Calculated properties

crystal	symmetry	case	theory	remark	result
Pd₃S₂(10-11) surface	#155	13.1 Å film	optB88-vdW	doubtful: it includes the strain energy of another functional's geometry	surface energy 0.80 J/m²
NbTa₂VC₄	#160	neutral niobium-site vacancy (v_Nb), 32-atom cell, from the pure elements	TM	doubtful: it includes the strain energy of another functional's geometry	formation energy 5.06 eV
ordered CdS₀.₅Se₀.₅	#25	neutral cadmium-site vacancy (V_Cd) (site 6 of 6), 32-atom cell	r²SCAN	-	mean outward shift of the defect site's first shell of neighbours -0.223 Å; largest shift of a host atom 0.238 Å
Ru2Ni3Al3Si2	Amm2	-	r²SCAN	-	formation energy -0.66 eV per atom
BaB2GeO6	R-3	N substituting for O, 1 in 24	HSE06	-	lattice constant a 4.852 Å; lattice constant c 17.36 Å; mean distance from the doped site to its nearest neighbour 1.429 Å; change in volume per atom 0.634 %
Ga₄CdSb₄S(11-20) surface	#160	4.3 Å film	r²SCAN	-	electron affinity 3.73 eV
HfGe₂SiO₈	#6	-	r²SCAN	-	lattice constant a 4.453 Å; lattice constant b 2.913 Å; lattice constant c 8.979 Å
Pt5S8Se2	P-3m1	Sb substituting for Se, 1 in 6	rev-vdW-DF2	doubtful: it includes the strain energy of another functional's geometry	substitution energy 0.76 eV
CuGaTe2	P3m1	(11-20) surface, 8.5 Å film	HSE06	doubtful: this k-mesh is coarse for a metal	ionization potential 5.16 eV
In₂AgAu₆Sb	#8	neutral gold-site vacancy (V_Au) (next to 1 Ag, 5 Au, 3 In and 1 Sb), 30-atom cell	AM05	-	density of states within about 0.4 eV of the Fermi level 0.320 states/eV per atom
ZnTi(101) surface	#123	18.0 Å film	r²SCAN	-	work function 4.40 eV
AlAuS₂(11-20) surface	#166	12.3 Å film	r²SCAN	-	electron affinity 3.94 eV